Formula & Space group & System & Method & Result & experiment \\
\hline
NiW$_{3}$ & Pm$\bar{3}$m & - & EAM (force field) & lowest optical-branch frequency at the BZ center (negative for an imaginary mode) 108.4 cm-1 & - \\
SnSi & Pmma & - & PET-OMAD-S (machine-learned potential) & lowest optical-branch frequency at the BZ center (negative for an imaginary mode) 59.58 cm-1 & - \\
AlGa$_{2}$P$_{3}$ & I$\bar{4}$m2 & -1.5% biaxial strain in the (001) plane & MACE-MPA-0 (machine-learned potential) & lowest optical-branch frequency at the BZ center (negative for an imaginary mode) 89.63 cm-1 & - \\
CeO$_{2}$ & I4$_{1}$/amd & - & PBEsol & lowest optical-branch frequency at the BZ center (negative for an imaginary mode) 111.1 cm-1; relative permittivity ε$_{r}$ (electronic contribution, averaged over directions) 5.730; n$_{avg}$ (long-wavelength limit, mean over directions) 2.394 & CeO2 (Fm-3m): refractive index = 2.18 (at 550 nm); CeO2 (fluorite, Fm-3m): electronic permittivity = 5.31 \\
Mg$_{2}$STe & P3m1 & -2.4% biaxial strain in the (11-20) plane & PET-OMAD-S (machine-learned potential) & lowest optical-branch frequency at the BZ center (negative for an imaginary mode) 56.75 cm-1 & - \\
GaInSc$_{2}$O$_{6}$ & P$\bar{3}$m1 & +0.75% uniaxial strain along [0001] & PBE & lowest optical-branch frequency at the BZ center (negative for an imaginary mode) 60.84 cm-1; relative permittivity ε$_{r}$ (electronic contribution, averaged over directions) 4.795; n$_{avg}$ (long-wavelength limit, mean over directions) 2.190 & - \\
MgSrSe$_{2}$ & R$\bar{3}$m & -0.75% biaxial strain in the (0001) plane & PBEsol & lowest optical-branch frequency at the BZ center (negative for an imaginary mode) 117.0 cm-1; relative permittivity ε$_{r}$ (electronic contribution, averaged over directions) 6.165 & - \\
LuGdO$_{3}$ & P3m1 & - & PBE & lowest optical-branch frequency at the BZ center (negative for an imaginary mode) 97.52 cm-1 & - \\